First-principles data

According to r2SCAN, a Ga atom (bonded to 5 O; 3.52 Å from the defect) at an O vacancy holding two H (charge +2; as one H on metal and a hydroxyl; the missing O was bonded to 1 In and 2 Ga; nearest metals Ga at 1.7 Å, In at 2.2 Å, Ga at 2.5 Å, Zn at 3.0 Å and Ga at 3.5 Å) in InGaZnO$_4$ in a low-density amorphous state at 5.53 g/cm³ (remark: not checked against measurements; a learned potential made the glass; without the cell's charged background, about 0.2 eV higher per unit of positive charge; with the core hole its sign may differ) has an initial-state Ga 1s binding-energy shift (relative to its element's mean in the defect-free film) of 0.51 eV and an initial-state Ga 1s binding-energy shift (relative to the same atom without the defect) of 0.08 eV.